First-principles data

r²SCAN run on ScHfAu2Ga2 (P-6m2) finished: interband ε2 (0.5 eV) = 28, interband ε2 (0.75 eV) = 35, interband ε2 (1 eV) = 32, interband ε2 (1.25 eV) = 13, interband ε2 (1.5 eV) = 18, interband ε2 (2 eV) = 23
r²SCAN+rVV10 run on Sn3Se4 (R-3m) finished: interband ε2 (3 eV) = 21, interband ε2 (5 eV) = 9.1